compound	space group	functional	remark	highest optical phonon frequency at Γ [1/cm]
AsP	R-3m	r2SCAN+rVV10	without LO-TO splitting	381
ZnAu2F8	P21/c	r²SCAN	without LO-TO splitting	647